Simulation summary

BLYP predicts that monoclinic In2Ge2O7 (remark: doubtful: it includes the strain energy of another functional's geometry) has a ΔHf of -1.6 eV/atom.
DFT (PBEsol) predicts that VTi4CN4 in R3m (remark: doubtful: it includes the strain energy of another functional's geometry) has a ΔHf of -1.8 eV/atom.
DFT (PBE) gives Si8GeC7 in Pm a ΔHf of 0.4 eV/atom.
DFT (r2SCAN) gives Al3InZn2O8 in Cm (remark: doubtful: it includes the strain energy of another functional's geometry) a ΔHf of -2.5 eV/atom.
DFT (PBE) gives InCuO2 in P3m1 a ΔHf of -0.9 eV/atom.
SevenNet-l3i5 (machine-learned potential) predicts that ZnHg3Cd2Se3Te3 in Cm has a ΔHf of -0.4 eV/atom.
DFT (PBEsol) gives Ru5NbTi4 in P4/m a ΔHf of -0.6 eV/atom.
DFT (r2SCAN) predicts that ZrTi3Si4 in Pm (remark: doubtful: it includes the strain energy of another functional's geometry) has a ΔHf of -0.8 eV/atom.
PBE+D3 gives PbSi2C3 in Imm2 (remark: doubtful: it includes the strain energy of another functional's geometry) a ΔHf of 0.4 eV/atom.
DFT (PBEsol) predicts that NiPtGeSi in Pmn21 has a ΔHf of -0.5 eV/atom.
PET-MAD-S 1.6 (machine-learned potential) gives HfZrCN in P3m1 a ΔHf of -1.4 eV/atom.
MACE-MPA-0 (machine-learned potential) gives ZrTiSe2S2 in Cmmm a ΔHf of -1.2 eV/atom.
SevenNet-l3i5 (machine-learned potential) gives Co3Ru4 in R-3m a ΔHf of 0.1 eV/atom.
DFT (LDA) gives CdPbSeS in I-4m2 a ΔHf of -0.5 eV/atom.
rSCAN gives a 2D slab of BP in P63/mmc (layer number N = 1) (remark: doubtful: it includes the strain energy of another functional's geometry) a ΔHf of -0.1 eV/atom.
DFT (PBEsol) predicts that AlGaPSb in P3m1 has a ΔHf of -0.2 eV/atom.
DFT (PBE) gives W2NbTaS8 in Cmm2 a ΔHf of -0.7 eV/atom.
DFT (PBE) gives InAl7N4P4 in Cm a ΔHf of -0.7 eV/atom.
MACE-MPA-0 (machine-learned potential) predicts that Mg3Cd in Pm-3m has a ΔHf of -0.1 eV/atom. In the lab, Mg3Cd (P63/mmc) shows a formation enthalpy of -22.6 kJ/mol (298 K).
DFT (PBEsol) gives Nb5TaC2N4 in Cm (remark: doubtful: it includes the strain energy of another functional's geometry) a ΔHf of -1.1 eV/atom.
DFT (PBE) gives NaLiTi2O4 in C2/m a ΔHf of -2.5 eV/atom.
PET-MAD-S 1.6 (machine-learned potential) gives Mo3WS2Te6 in Pm (remark: doubtful: it includes the strain energy of another functional's geometry) a ΔHf of -0.4 eV/atom.
DFT (r2SCAN) gives a 2D slab of MoPBr in R3m (layer number N = 1) (remark: doubtful: it includes the strain energy of another functional's geometry) a ΔHf of -0.2 eV/atom.
PBEsol+D3(BJ) gives Sn2Au7Rb2Cs2 in R3m (remark: doubtful: it includes the strain energy of another functional's geometry) a ΔHf of -0.2 eV/atom.